hydroxylated m-HfO2(-111) slab with 2.3 singly coordinated and 2.3 bridge-bonded OH groups per nm² of surface, O atom (bonded to C, and to Hf of the surface; accepting an H bond from O) of intact adsorbed 2,2,6,6-tetramethyl-3,5-heptanedione (enol), 0.57 nm⁻² coverage | HSE06 ΔSCF on r2SCAN+rVV10 geometries (remark: not checked against measurements; at best metastable, as a reacted form is lower) | core-level O 1s binding-energy shift (relative to O bonded to C in gaseous Hthd) 0.39 eV
amorphous multicomponent oxide with In, Ga and Zn cations in a mole ratio of 1:1:2, O atom (neighbours Ga at 1.98 Å (which has 4 O), In at 2.06 Å (6 O), In at 2.09 Å (5 O); 2.55 Å from the defect) at interstitial H (charge -1; as H on metal; nearest metals Zn at 1.6 Å, Ga at 1.7 Å, Ga at 3.5 Å, In at 3.5 Å and In at 3.6 Å) | r²SCAN (remark: not checked against measurements; a learned potential made the glass; usually not the lowest form at this charge; without the cell's charged background, about 0.2 eV higher per unit of positive charge; with the core hole its sign may differ) | O 1s binding energy shift in the initial-state approximation, relative to the O mean in the pristine film -0.34 eV | initial-state contribution to the O 1s binding energy shift, referenced to the same atom with no defect present -1.22 eV
trinickel silicide (space group Pm-3m, cubic), beryllium impurity atoms dissolved, Δμi ≤ 0 and vacancy E_f ≥ 0 as the only bounds on the rich limits, no limits from other compounds | RPBE on r2SCAN geometries (remark: not checked against measurements) | equilibrium Ea for interstitial diffusion from the ground-state site, Ni-rich 3.17 eV | equilibrium Ea for interstitial diffusion from the ground-state site, Si-rich 3.36 eV
gallium at the [1-10] tilt Σ3 (112) symmetric coincidence-site-lattice grain boundary in BCC Mo, 1 solute atom per 0.73 nm² | r²SCAN (remark: this method missed its lab check) | min E_seg vs. substitutional solute in bulk Mo (E_seg < 0: segregation favored) -0.18 eV
amorphous GaZnO_x (Ga/Zn = 1/5), Zn atom (bonded to 4 O at 1.91 to 2.02 Å), defect-free, melt-quenched sample 3 | LAK on r2SCAN geometries (remark: such values missed their lab check; a learned potential made the glass) | C_Q(⁶⁷Zn) 13.5 MHz
polar Pca2₁ HfO2 with cation-site fractions of 6.25% Ca and 12.5% Nb, unstressed, a single quasi-random Hf26Nb4Ca2O64 supercell, uniform P reversal in which polar and spacer layers trade places | r²SCAN (remark: not checked against measurements) | energy difference between the reversed and initial states at fixed dopant positions 4.7 meV per formula unit | half the switched polarization along c 50.8 μC/cm2
c-boron nitride, nitrogen on the boron site (N_B), charge -1, spin 1/2, about Cs symmetry, nucleus: B with 4 N at 1.55 to 1.61 Å, 3.11 Å from the atom with the most spin, mean of 2 alike | HSE (remark: in a test radical the isotropic part was over 25% off the all-electron value) | isotropic ¹¹B hyperfine coupling constant 4.02 MHz | ¹¹B anisotropic hyperfine constant b (A∥ = a + 2b) 1.35 MHz
pristine (010) facet of β-phase Ga2O3, surface Ga atom (bonded to 3 O, and to N of the adsorbate; level with the adsorbate-free surface's top heavy atom) beside reacted SiH3(NiPr2) (split into C6H16NSi (on Ga and O) and H (on Ga)), 0.73 nm⁻² coverage | PBEsol ΔSCF on r2SCAN+rVV10 geometries (remark: its lab check passed, but had no case like this; the surface is metastable, as it has a lower form; its calibration, in a metal, may not carry over; other products may be lower) | BE(Ga 2p3/2) relative to E_vac of the surface prior to adsorption (single-line experimental calibration) 1123.46 eV